{"formula": "Sc3BN", "sg": "No. 44", "xc": "r²SCAN", "shear modulus [GPa]": 67, "Young's modulus [GPa]": 165}
{"formula": "AcGe3", "sg": "No. 166", "xc": "r²SCAN", "shear modulus [GPa]": 30, "Young's modulus [GPa]": 78}